DFT results

Compound; Theory; Remark; Fermi level at 300 K [eV]
GaN grown in a hydrogen ambient (10^0 bar, 750 °C, anion share 1) with Mg at a doping level of 10^15.6 cm⁻³; r²SCAN; hydrogen from H2 or its compound with the anion, whichever gives it the lower chemical potential; 0.268